C15H12N2O2 (P2_1) by r²SCAN+rVV10 → ⟨q_Bader⟩(C) 0.22 e, ⟨q_Bader⟩(H) 0.07 e, ⟨q_Bader⟩(O) -1.19 e, ⟨q_Bader⟩(N) -0.83 e
Y6Bi2TeSe3 (C2/m) by r²SCAN+rVV10 → closest Y–Se contact distance 2.88 angstrom, closest Y–Bi contact distance 3.08 angstrom, closest Y–Te contact distance 3.11 angstrom
ScPtAlSi (C2/m) by DFT (r2SCAN) → imaginary dielectric function ε_2 (interband only) at 3 eV 15, imaginary dielectric function ε_2 (interband only) at 5 eV 9.8
RbK3Sb2O5 (Cm) by r²SCAN + spin-orbit coupling → VB spin splitting 0.00 meV, conduction-band spin splitting 43 meV